Calculated properties

## Bi3S2Te2 [C2/m, #12]
r2SCAN, from the Fermi surface results
direction-averaged plasma frequency: 2.91 eV

## MgSSeZn [P3m1, #156]
r2SCAN's bands fitted to HSE06's (with spin-orbit coupling) results
HSE06+SOC band gap of the bands used: 2.96 eV